| crystal | space group | method | electron effective mass m* [m₀] |
|---|---|---|---|
| In₄MgN₈Si₂Zn | Amm2 | PBEsol | 0.16 |